Computed values

When Zn₂CdMgBa₂Se₆ [C2/m] (under biaxial strain of +1.6% in the (010) plane) is calculated with DD-RSH-CAM, the calculated smallest direct gap is 3.307 eV. When Zn₂Au₈ScHf [P1̄] is calculated with WC, the calculated band gap is 0.0 eV.